Calculated properties

Crystal & System & Functional & Remark & Alloy formation energy referenced to the corresponding MoReS4 and MoReSe4 sheets [meV/atom] \\
\hline
MoReSe2S2 & sheet & r2SCAN & doubtful: it includes the strain energy of another functional's geometry & -1.692 \\